the aqueous cleavage of the Si-H bond of SiF3-H by HF with H3O⁺, 3 further explicit waters, etchant at 1 mol/L, its parts already together, associative path by PBE0-D3(BJ)/SMD//B3LYP-D4 (remark: this method missed its lab check; the change with temperature is unreliable) -> log10 of the reaction rate per bond in 1/s from the Eyring equation at 80 °C with the preassociated etchant complex at 1 M -0.4
the aqueous cleavage of the Si-O bond of Si(OH)2-O in the ring Si(OH)2O(SiH2O) (a cluster model of strained SiO2) by H3PO4 with H3O⁺, 3 further explicit waters, etchant at 1 mol/L, its parts already together, associative path by LC-ωPBE-D3(BJ)/SMD//B3LYP-D4 (remark: this method missed its lab check; the change with temperature is unreliable) -> log10 of the reaction rate per bond in 1/s from the Eyring equation at 80 °C with the preassociated etchant complex at 1 M 6.0, log10 of the reaction rate per bond in 1/s from the Eyring equation at 160 °C with the preassociated etchant complex at 1 M 5.3
Si–Ge oxidation reaction between HO2⁻ and the SiH2F–GeH3 molecular cluster model of SiGe in aqueous solution, 3 further explicit waters, etchant at 1 mol/L, multistep oxidation by r²SCAN-D4/SMD//B3LYP-D4 (remark: this method missed its lab check; the change with temperature is unreliable; ωB97M-V's barriers for Ge and SiGe are far above those from measured etch rates) -> common logarithm of the transition-state theory (TST) rate per bond per second in 1 molar etchant at 80 °C 9.5
Ge-Ge bond cleavage in Ge(GeH3)(OH)2-GeH3 (a cluster model of germanium) by HF2⁻ in aqueous solution, 4 further explicit waters, etchant at 1 mol/L, associative path by r²SCAN-D4/SMD//B3LYP-D4 (remark: this method missed its lab check; the change with temperature is unreliable; ωB97M-V's barriers for Ge and SiGe are far above those from measured etch rates) -> common logarithm of the transition-state theory (TST) rate per bond per second in 1 molar etchant at 80 °C -4.0
breaking of the silicon–silicon bond in SiH3-SiH3 (a molecular model of silicon) by the OH⁻ ion in water, 6 further explicit waters, etchant at 1 mol/L, associative path by LC-ωPBE-D3(BJ)/SMD//B3LYP-D4 (remark: this method missed its lab check; the change with temperature is unreliable) -> common logarithm of the transition-state theory (TST) rate per bond per second in 1 molar etchant at 80 °C 3.0
aqueous cleavage of the Si-N bond of Si(OSiH3)2(NH2)-NHSiH3 (a cluster model of silicon oxynitride) by HO2⁻ (keeping its O-O bond), 3 further explicit waters, etchant at 1 mol/L, associative path by r²SCAN-D4/SMD//B3LYP-D4 (remark: this method missed its lab check; the change with temperature is unreliable; probably overstates the barrier, as another protonated group would leave first; ωB97M-V's Si-N barriers are far below those from measured etch rates) -> common logarithm of the transition-state theory (TST) rate per bond per second in 1 molar etchant at 80 °C 6.2
Zr–O scission reaction between HCl and a water-solvated zirconium silicate cluster (Zr(OSiH3)2(OH)-OSiH3), 3 further explicit waters, etchant at 1 mol/L, its parts already together, a path on which the metal first binds the new group by LC-ωPBE-D3(BJ)/SMD//B3LYP-D4 (remark: this method missed its lab check; the change with temperature is unreliable; B3LYP-D4 and ωB97M-V disagree, so the saddle may be misplaced; the metal has fewer neighbors than in many solids, so may react far more easily than its film; the metal may hold too few waters; ωB97M-V's barriers on metals are below measured ones; forms with a further bridge, which can be much lower, were left out) -> log10 of the reaction rate per bond in 1/s from the Eyring equation at 80 °C with the preassociated etchant complex at 1 M 4.3
aqueous PAA + HF oxidation of the Ge–Si bond of GeH2(OH)–SiH3, a SiGe cluster model, 3 further explicit waters, etchant at 1 mol/L, its parts already together, multistep oxidation by PBE0-D3(BJ)/SMD//B3LYP-D4 (remark: this method missed its lab check; the change with temperature is unreliable; ωB97M-V's barriers for Ge and SiGe are far above those from measured etch rates) -> log10 of the reaction rate per bond in 1/s from the Eyring equation at 80 °C with the preassociated etchant complex at 1 M -1.4
cleavage by aqueous HCl of the Ti–N bond in a TiF3-NH2 cluster modeling the oxidized surface of titanium nitride, 3 further explicit waters, etchant at 1 mol/L, its parts already together, a path on which the metal first binds the new group by r²SCAN-D4/SMD//B3LYP-D4 (remark: this method missed its lab check; the change with temperature is unreliable; the metal has fewer neighbors than in many solids, so may react far more easily than its film; the metal may hold too few waters; ωB97M-V's barriers on metals are below measured ones) -> log10 of the reaction rate per bond in 1/s from the Eyring equation at 80 °C with the preassociated etchant complex at 1 M 4.1
the aqueous oxidation of the Ge-Si bond of GeH(SiH3)(OH)-SiH3 (a cluster model of SiGe) by H2O2 with HCl, 3 further explicit waters, etchant at 1 mol/L, its parts already together, multistep oxidation by LC-ωPBE-D3(BJ)/SMD//B3LYP-D4 (remark: this method missed its lab check; the change with temperature is unreliable; ωB97M-V's barriers for Ge and SiGe are far above those from measured etch rates) -> log10 of the reaction rate per bond in 1/s from the Eyring equation at 80 °C with the preassociated etchant complex at 1 M -5.8
OH⁻ attack in water that cleaves the Ge–O bond of Ge(OH)3-OSiH3 (a molecular model of SiGe oxide), 1 further explicit water, etchant at 1 mol/L, associative path by LC-ωPBE-D3(BJ)/SMD//B3LYP-D4 (remark: this method missed its lab check; the change with temperature is unreliable; with so few waters the barrier may be far off) -> common logarithm of the transition-state theory (TST) rate per bond per second in 1 molar etchant at 80 °C 7.9
aqueous-phase H2O2/HF oxidation of the Si–Si bond in a SiH(SiH3)F-SiH3 cluster representing silicon, 3 further explicit waters, etchant at 1 mol/L, its parts already together, multistep oxidation by r²SCAN-D4/SMD//B3LYP-D4 (remark: this method missed its lab check; the change with temperature is unreliable) -> log10 of the reaction rate per bond in 1/s from the Eyring equation at 80 °C with the preassociated etchant complex at 1 M 4.5
the aqueous cleavage of the Ge-Ge bond of Ge(GeH3)3-GeH3 (a cluster model of germanium) by F⁻ with NH4⁺, 3 further explicit waters, etchant at 1 mol/L, its parts already together, direct path with no adduct by r²SCAN-D4/SMD//B3LYP-D4 (remark: this method missed its lab check; the change with temperature is unreliable; ωB97M-V's barriers for Ge and SiGe are far above those from measured etch rates) -> log10 of the reaction rate per bond in 1/s from the Eyring equation at 80 °C with the preassociated etchant complex at 1 M -12.8
the aqueous cleavage of the Si-O bond of Si(CH2Cl)(CH3)2-OSiH3 (a cluster model of a silylated oxide or low-k film) by HF2⁻, 3 further explicit waters, etchant at 1 mol/L, associative path by ωB97M-V/C-PCM//B3LYP-D4 (remark: this method missed its lab check; the change with temperature is unreliable) -> common logarithm of the transition-state theory (TST) rate per bond per second in 1 molar etchant at 80 °C -0.6
the aqueous cleavage of the Si-C bond of Si(OH)2F-CH2SiH3 (a cluster model of SiC or SiCO) by water (helped by NH3), 3 further explicit waters, etchant at 1 mol/L, associative path by LC-ωPBE-D3(BJ)/SMD//B3LYP-D4 (remark: this method missed its lab check; the change with temperature is unreliable) -> common logarithm of the transition-state theory (TST) rate per bond per second in 1 molar etchant at 80 °C -9.1
aqueous cleavage of the Sn-O bond of Sn(OH)3-OGa(OH)2(H2O) (a cluster model of an oxide of In, Ga, Zn or Sn, such as IGZO or ITO) by HF with H3O⁺, 3 further explicit waters, etchant at 1 mol/L, its parts already together, a path on which the metal first binds the new group by LC-ωPBE-D3(BJ)/SMD//B3LYP-D4 (remark: this method missed its lab check; the change with temperature is unreliable; the metal has fewer neighbors than in many solids, so may react far more easily than its film; the metal may hold too few waters; ωB97M-V's barriers on metals are below measured ones; forms with a further bridge, which can be much lower, were left out) -> log10 of the reaction rate per bond in 1/s from the Eyring equation at 80 °C with the preassociated etchant complex at 1 M 4.1